Simulation summary

compound & symmetry & case & method & interatomic distance of the Al-Al neighbours stretched most by the load at 0% biaxial strain [Å] & interatomic distance of the Al-Al neighbours stretched most by the load at 0.8% biaxial strain [Å] & interatomic distance of the Al-Al neighbours stretched most by the load at 2% biaxial strain [Å] & interatomic distance of the Al-Al neighbours stretched most by the load at 4% biaxial strain [Å] & interatomic distance of the Al-Al neighbours stretched most by the load at 6% biaxial strain [Å] & interatomic distance of the Al-Al neighbours stretched most by the load at 8% biaxial strain [Å] \\
\hline
Al (aluminum) & Fm$\bar{3}$m, no. 225 & in biaxial tension in (111), equal strains in the plane, free along its normal & DFT (r2SCAN) & 2.820 & 2.843 & 2.876 & 2.933 & 2.989 & 3.046 \\